| Formula | System | Theory | Remark | Result |
|---|---|---|---|---|
| amorphous Si3N4 with 4.3 NH2 and 4.3 NH per nm² | etch step (*N)3Si(NH2) + HF(g) + NH3(g) → (*N)2SiF(NH2) + *NH + NH3(g) (HF breaking the Si-N back bond, with NH3 as the proton's relay), at the Si that starts bonded to N at 1.73, N at 1.73, N at 1.79 and N at 1.79 Å, whose 1.79 Å bond breaks, 1.16 nm² cell | RPBE//r2SCAN+rVV10 | r2SCAN+rVV10 missed its lab check on barriers; a higher saddle may lie on the way; a lower path may exist; its edge-sharing tetrahedra may be unusually reactive; one patch of a glass that a learned potential made; one site of one small amorphous model; other bonds change too; the product has a lower form; the saddle covers only a later part of the step; the saddle covers only part of the step; the surface is metastable, as it has a lower form | Ea,rev (from an intermediate) 0.52 eV |
| α-cristobalite SiO2(101) with 4.9 single silanols per nm² | etch step (*O)HfF3 + HF(g) + H2O(g) → *OH + HfF4(g) + H2O(g) (HF breaking the last Hf-O back bond, with H2O as the proton's relay; once the site has reacted with 2 HF; Hf in place of the reacting Si atom; the site also has a dative bond to *OH), 1.63 nm² cell | RPBE//r2SCAN+rVV10 | r2SCAN+rVV10 missed its lab check on barriers; a barrierless path may exist; a higher saddle may lie on the way; the reference surface relaxed to a lower form; the saddle covers only a later part of the step; the saddle covers only part of the step | energy barrier for the back reaction from the adsorbed product complex 0.83 eV |